Computed values

Crystal, Symmetry, Method, States at the Fermi level [per eV per atom]
Pd₅Te, #65, r2SCAN meta-GGA, 0.61